Calculated properties

[r2SCAN] LaZr2Si4 (Immm): volume = 19.2 Å³/atom